an O vacancy with added N near the interface of amorphous Al2O3 on amorphous InGa3Zn2O8, 4.9 Å into the amorphous InGa3Zn2O8 from interface 1; HISS (remark: one site in one model; a lower structure may be missing; the defect moves or rebonds away from this site; a nearby site is lower; a lower state of another sort isn't counted; includes a wider rearrangement of the stack; its depth differs with its charge; not checked against measurements); energy required to remove the N atom to a free atom, with the Fermi level at the VBM of amorphous InGa3Zn2O8: 7.11 eV
an O vacancy with added N near the interface of amorphous HfO2 on amorphous InGa3Zn2O8, 1.4 Å into the amorphous InGa3Zn2O8 from interface 1; HSE06 hybrid DFT (remark: one site in one model; includes a wider rearrangement of the stack; a lower state of another sort isn't counted; a lower structure may be missing; not checked against measurements); binding energy E_b referenced to an isolated N atom, positive for a bound state, for the Fermi level at the conduction band minimum of amorphous InGa3Zn2O8: 2.86 eV
O vacancy plus N close to the interface between monoclinic-phase HfO2(001) and amorphous SiO2, a-SiO2 side of interface 1, d = 0.6 Å; HSE06 hybrid DFT (remark: one site in one model; not checked against measurements); E_bind of N (isolated-atom reference, positive = stable against loss of the atom), same charge 0 with and without the atom: 4.71 eV; E_bind of N (isolated-atom reference, positive = stable against loss of the atom), same charge -1 with and without the atom: 7.95 eV; binding energy (positive if bound) relative to a free N atom (Fermi level at mid-gap of monoclinic HfO2): 2.68 eV; binding energy (positive if bound) relative to a free N atom (Fermi level at the CBM of monoclinic HfO2): 7.95 eV
an O vacancy with added N near the interface of amorphous HfO2 on amorphous Al2O3, 0.1 Å into the amorphous Al2O3 from interface 1; HSE06 hybrid DFT (remark: one site in one model; the defect moves or rebonds away from this site; a lower structure may be missing; a nearby site is lower; a lower state of another sort isn't counted; includes a wider rearrangement of the stack; an unsure charge correction; its depth differs with its charge; not checked against measurements); energy required to remove the N atom to a free atom, with the Fermi level at the VBM of amorphous HfO2: 5.13 eV
oxygen-vacancy–nitrogen complex near the interface of o-Hf0.5Zr0.5O2(100) grown on a-Al2O3, a-Al2O3 side of interface 1, d = 0.0 Å; HISS (remark: one site in one model; a lower structure may be missing; includes a wider rearrangement of the stack; its depth differs with its charge; not checked against measurements); binding energy (positive if bound) relative to a free N atom (Fermi level at the VBM of orthorhombic Hf0.5Zr0.5O2): 7.37 eV
oxygen vacancy with incorporated nitrogen near the interface between amorphous ZrO2 and the amorphous SiO2 beneath it, a-ZrO2 side of interface 1, d = 1.2 Å; HISS (remark: one site in one model; not checked against measurements); E_bind of N (isolated-atom reference, positive = stable against loss of the atom), same charge 0 with and without the atom: 5.64 eV; binding energy E_b referenced to an isolated N atom, positive for a bound state, for the Fermi level at the conduction band minimum of amorphous ZrO2: 8.92 eV